formula  symmetry  system  theory  remark  result
isolated neutral Pt–Bi atom pair  -  lowest state found, positive when the dipole vector (− to +) points toward Bi  scalar-relativistic r2SCAN  -  dipole moment (1 Å apart) 2.36 D; dipole moment (1.1 Å apart) 1.95 D; dipole moment (1.2 Å apart) 1.55 D; dipole moment (1.3 Å apart) 1.54 D; dipole moment (1.4 Å apart) 1.34 D; dipole moment (1.5 Å apart) 0.63 D
isolated slab with 5 metal-atom layers built from bulk P21/c Hf0.5Zr0.5O2 in the (111) orientation  -  Hf/Zr alternating plane by plane, coverage of 1 added O (as peroxide) per 49 Å² on each face  r2SCAN+rVV10  not checked against measurements  change from the bulk in the spacing between cation layers 1 and 2 (counted from the face with the higher vacuum level) -0.3 %; change from the bulk in the spacing between cation layers 2 and 3 (counted from the face with the higher vacuum level) 0.4 %; change from the bulk in the spacing between cation layers 3 and 4 (counted from the face with the higher vacuum level) 0.3 %; change from the bulk in the spacing between cation layers 4 and 5 (counted from the face with the higher vacuum level) -0.1 %
4H-SiC (P63mc) with As on 0.781% of the C sites (3.8×10²⁰ cm⁻³)  -  periodic array of neutral dopants, site beside 4 Si (hexagonal), at the undoped r2SCAN lattice, site symmetry 3m, no spin-orbit coupling  r2SCAN  not checked against measurements; another form is close in energy, and other methods may prefer it  number of free electrons per dopant 1
Si  Fd-3m  recoiling Si atom, bonded to 4 Si, 144-atom cell at 0 K, kicked about 3° off [311], 32° from pointing at a bonded neighbour, on a line that passes 1.2 Å from the Si atom 2.0 Å ahead, one trajectory after a recoil of 11.9 eV  RPBE on r2SCAN geometries  not checked against measurements  potential energy over the perfect crystal's (at the trajectory's highest frame) 9.45 eV
gas-phase reaction RuCp(dmpd) + NH3 → RuCp(NH2) + Hdmpd  -  dmpd: 2,4-dimethylpentadienyl  PBE0-D3(BJ)  not checked against measurements  reaction enthalpy at 298 K 215.3 kJ/mol; reaction entropy at 298 K and 1 bar 73 J/(mol K)
In-Zn-O in the amorphous phase (In:Zn at. ratio 2:1)  -  O atom (bonded to 3 In; 3.21 Å from the defect) at interstitial H (charge +1; as a hydroxyl; nearest metals Zn at 2.3 Å, In at 2.6 Å, In at 2.7 Å, In at 2.8 Å and In at 2.8 Å)  r2SCAN  such values missed their lab check; a learned potential made the glass; the sign means little, as η is near 1  quadrupole coupling C_Q of ¹⁷O -4.56 MHz; field-gradient asymmetry η 0.96
CoCl2 bulk phase  R-3m  etch reaction CoCl2(s) + 2 Hhfac(g) → Co(hfac)2(g) + 2 HCl(g)  RPBE//r2SCAN+rVV10  only r2SCAN+rVV10 has a lab check's verdict; another spin state is close in energy  overall reaction energy per atom removed 0.47 eV
Mo(110) with a terrace Cl density of 5.4 per nm²  -  etch step *MoCl2 + *Cl → MoCl3(g) (the Mo is an adatom, and takes Cl from the terrace), 1.12 nm² supercell  transition-state theory on RPBE//r2SCAN+rVV10  not checked against measurements; a structure isn't fully relaxed; the products lie above the transition state  log10 of the rate constant of crossing the barrier in s⁻¹ (25 °C) 1.1; log10 of the rate constant of crossing the barrier in s⁻¹ (250 °C) 6.3; log10 of the rate constant of crossing the barrier in s⁻¹ (600 °C) 9.0
CH3* adlayer on C49-TiSi2(021) (Si termination, a < c < b)  -  supercell area of 1.36 nm²  rev-vdW-DF2  the surface itself rearranges; at best metastable in rev-vdW-DF2; may be far too high, as forms that rebuild the surface were set aside  work function (9.6 per nm²) 3.69 eV; mean Bader charge per adsorbate (9.6 per nm²) -0.68 e; work function (11.1 per nm²) 3.54 eV; mean Bader charge per adsorbate (11.1 per nm²) -0.70 e; work function (11.8 per nm²) 3.54 eV; mean Bader charge per adsorbate (11.8 per nm²) -0.67 e
ZnO(0001) (wurtzite, hydroxylated, bridging OH 5.6/nm²)  -  band of the O-H stretch of OH bonded to three Zn (2 modes per cell) at the reacting site before the step O-H* + SiMe3(NMe2) → O-SiMe3* + HNMe2, 1.1 nm² surface cell  PBEsol  such values missed their lab check in r2SCAN+rVV10; the slab has an unscreened polarization field  harmonic wavenumber (intensity-weighted mean) 3703 cm-1
gaseous WO(NMe2)  -  name: (dimethylamido)oxotungsten  B2GP-PLYP-D3(BJ)//ωB97X-D3(BJ)  not checked against measurements; a ground state's spin is unsure  adiabatic ionization energy 6.96 eV; adiabatic electron affinity 1.13 eV; anion vertical detachment energy 1.20 eV
SiGe (F-43m) with 6.25% of the Si atoms replaced by Al (1.5×10²¹ cm⁻³)  -  ordered alloy, periodic dopants in charge state q = 0, undoped lattice parameters from r2SCAN, w/o SOC  r2SCAN  not checked against measurements  shift of the valence band edge on doping (aligned at the host's cores) 0.165 eV; spectral weight kept by the valence band edge 95 %; share of the valence band edge on Al 3.1 %; shift of the conduction band edge on doping (aligned at the host's cores) 0.098 eV; spectral weight kept by the conduction band edge 98 %; share of the conduction band edge on Al 1.8 %
a-In–Ga–Zn–O with cation ratio In:Ga:Zn = 4:2:3  -  In atom (bonded to 5 O; 3.65 Å from the defect) at an O vacancy (charge 0; the missing O was bonded to 2 In, 1 Ga and 1 Zn; nearest metals In at 1.7 Å, Zn at 1.9 Å, In at 2.5 Å, Ga at 2.6 Å and Zn at 3.5 Å)  LAK on r2SCAN geometries  such values missed their lab check, which had only other elements; a learned potential made the glass; it may ionize in a larger cell  quadrupole coupling C_Q of ¹¹⁵In -209 MHz
clean Cu2O(111) surface  -  ordered monolayer of the carboxylic acid C19H38O2 (R-COOH → RCOO* + H*, R = octadecyl, H* on a surface anion), coverage 3.23 molecules nm⁻², 1 per surface cell  rev-vdW-DF2  not checked against measurements; a non-stoichiometric surface may be more stable; protons moved, so the layer isn't quite the equation's product; includes a rearrangement of the surface  reaction energy per molecule (from the uncoated surface and the gas, negative if favourable) -2.88 eV; reaction energy per area (from the uncoated surface and the gas, negative if favourable) -9.3 eV/nm²
interstitial Mg in amorphous MgAl2O4  -  Fermi level at the middle of the band gap  HSE06 on r2SCAN geometries  not checked against measurements; a learned potential made the glass  most stable charge state 2 e
interstitial hydrogen in low-density amorphous InGaZnO4 (5.53 g/cm³)  -  q = -1, O–H group with O–In = 2.12, 2.23, 2.58 Å and H···O = 1.75 Å to the next O  r2SCAN  a learned potential made the glass; this method's wavenumbers just missed their lab check  harmonic O-H stretch wavenumber 3438 cm-1; O-H bond length 0.978 Å; Bader charge of H 0.61 e